Task: estimate the ωB97M-V/SMD//B3LYP-D4 with no outer waters result for the aqueous conversion of [Ni(C6H4O2)2(H2O)2]²⁻ (octahedral, triplet, ligand bound by 4 phenolic O) to [Ni(C6H4O2)2]²⁻ (tetrahedral, triplet, ligand bound by 4 phenolic O) (balanced by liquid water; ligand, in any protonation state: catecholate) (remark: not checked against measurements).
Answer: Gibbs energy change under standard-state conditions at 25 °C 1.5 kJ mol⁻¹